Q: What does DFT (PBEsol) give for TiAlH6 in No. 148 (in the CrAlH6 lattice)?
A: The mean distance to the nearest neighbour is 1.732 Å and the mean distance from the Ti site to its 6 nearest neighbours is 1.838 Å.

Q: What does r2SCAN meta-GGA give for SrPt3Si2 in No. 191 (in the SrPt3Ga2 lattice)?
A: The mean distance to the nearest neighbour is 2.686 Å and the mean distance from the Si site to its 6 nearest neighbours is 2.569 Å.

Task: estimate the r2SCAN meta-GGA result for InSH in No. 187 (in the LaSH lattice).
Answer: mean distance to the nearest neighbour 2.560 Å and mean distance from the In site to its 3 nearest neighbours 2.316 Å

Q: What does r2SCAN meta-GGA give for Cd3Hg2S4Te in No. 44 (biaxially strained by +3% in the (100) plane, cell otherwise fixed)?
A: The mean distance to the nearest neighbour is 2.634 Å, the shortest distance from Hg to its first shell of neighbours is 2.618 Å and the longest distance from Hg to its first shell of neighbours is 2.845 Å.

Q: What does r2SCAN meta-GGA give for ZrO2 in No. 12 (in the TiO2 lattice)?
A: The mean distance to the nearest neighbour is 1.904 Å and the mean distance from the Zr site to its first shell of neighbours is 1.980 Å.

Task: estimate the r2SCAN meta-GGA result for Mg2AlGa3O8 in No. 166 (shear strain of +1.5% between the [11-20] and [1-100] directions).
Answer: mean distance to the nearest neighbour 1.948 Å, shortest distance from Al to its first shell of neighbours 1.932 Å and longest distance from Al to its first shell of neighbours 1.936 Å

Task: estimate the HSE06+D3 result for TeI3 in No. 8 (in the TeBr3 lattice).
Answer: mean distance to the nearest neighbour 2.829 Å and mean distance from the I site to its first shell of neighbours 2.892 Å

Q: What does r2SCAN meta-GGA give for Rb2NaGaI4 in No. 10 (in the K2NaGaI4 lattice)?
A: The mean distance to the nearest neighbour is 3.330 Å and the mean distance from the Rb site to its 6 nearest neighbours is 3.570 Å.

Task: estimate the r2SCAN meta-GGA result for CdZnSSe in No. 160 (-4.5% strain along the [0001] axis, no transverse cell relaxation).
Answer: mean distance to the nearest neighbour 2.418 Å, shortest distance from Se to its first shell of neighbours 2.395 Å and longest distance from Se to its first shell of neighbours 2.556 Å

Q: What does DFT (PBEsol) give for NbVF6 in No. 139 (+1% strain along the [110] axis, no transverse cell relaxation)?
A: The mean distance to the nearest neighbour is 1.987 Å, the shortest distance from Nb to its first shell of neighbours is 1.984 Å and the longest distance from Nb to its first shell of neighbours is 2.020 Å.

Q: What does HSE06 hybrid DFT give for Cd2GaBiO6 in No. 146 (in the Cd2AlBiO6 lattice)?
A: The mean distance to the nearest neighbour is 2.022 Å and the mean distance from the Ga site to its 6 nearest neighbours is 1.979 Å.

Q: What does r2SCAN meta-GGA give for CN in No. 58 (biaxially strained by +1% in the (010) plane, cell otherwise fixed)?
A: The mean distance to the nearest neighbour is 1.439 Å, the shortest distance from N to its first shell of neighbours is 1.439 Å and the longest distance from N to its first shell of neighbours is 1.489 Å.

Q: What does HSE06 hybrid DFT give for Hf3TiRh4P4 in No. 215 (in the Hf3TiRh4As4 lattice)?
A: The mean distance to the nearest neighbour is 2.568 Å and the mean distance from the P site to its 4 nearest neighbours is 2.591 Å.

Task: estimate the r2SCAN meta-GGA result for SbP3 in No. 155 (in the AsP3 lattice).
Answer: mean distance to the nearest neighbour 2.367 Å and mean distance from the Sb site to its 3 nearest neighbours 2.768 Å

Task: estimate the r2SCAN meta-GGA result for AgBiS2 in No. 115 (in the AgInS2 lattice).
Answer: mean distance to the nearest neighbour 2.472 Å and mean distance from the Bi site to its 4 nearest neighbours 2.626 Å

Task: estimate the r2SCAN meta-GGA result for GaAl3P2As2 in No. 160 (in the GaAl3P2Sb2 lattice).
Answer: mean distance to the nearest neighbour 2.501 Å and mean distance from the As site to its 4 nearest neighbours 2.546 Å

Task: estimate the r2SCAN meta-GGA result for YLuO3 in Pnma (+4.5% biaxial strain in the (001) plane, other dimensions held).
Answer: mean distance to the nearest neighbour 2.226 Å, shortest distance from Y to its first shell of neighbours 2.245 Å and longest distance from Y to its first shell of neighbours 2.637 Å

Task: estimate the r2SCAN meta-GGA result for Nb3MoRu2 in Cmmm (+1.5% biaxial strain in the (001) plane, other dimensions held).
Answer: mean distance to the nearest neighbour 2.763 Å, shortest distance from Nb to its first shell of neighbours 2.749 Å and longest distance from Nb to its first shell of neighbours 3.194 Å

Q: What does r2SCAN meta-GGA give for Ti3Zn2Ga in No. 164 (in the Sc3Zn2Ga lattice)?
A: The mean distance to the nearest neighbour is 2.837 Å and the mean distance from the Ti site to its first shell of neighbours is 3.032 Å.

Q: What does r2SCAN meta-GGA give for In4GaP3As2 in No. 44 (in the In4GaP3Sb2 lattice)?
A: The mean distance to the nearest neighbour is 2.614 Å and the mean distance from the As site to its 4 nearest neighbours is 2.663 Å.

Task: estimate the r2SCAN meta-GGA result for CoB in P63/mmc (on the lattice of IrB).
Answer: mean distance to the nearest neighbour 2.118 Å and mean distance from the Co site to its 6 nearest neighbours 2.240 Å

Task: estimate the r2SCAN meta-GGA result for zincblende MgTe (biaxially strained by +2.4% in the (001) plane, cell otherwise fixed).
Answer: mean distance to the nearest neighbour 2.844 Å, shortest distance from Mg to its first shell of neighbours 2.844 Å and longest distance from Mg to its first shell of neighbours 2.844 Å

Task: estimate the r²SCAN+rVV10 result for WOF4 in No. 79 (remark: doubtful).
Answer: mean distance to the nearest neighbour 1.803 Å and mean distance from the F site to its first shell of neighbours 1.845 Å

Task: estimate the r2SCAN meta-GGA result for Cu3TaS3Se in No. 160 (in the Cu3VS3Se lattice).
Answer: mean distance to the nearest neighbour 2.319 Å and mean distance from the Ta site to its 4 nearest neighbours 2.341 Å